1. Ni6AlSe2 in I4mm, no. 107: PBEsol+DMFT largest lasting moment of a d shell in the paramagnet 0.244 μB, largest instantaneous moment of a d shell 1.015 μB, mass enhancement of the quasiparticles 1.615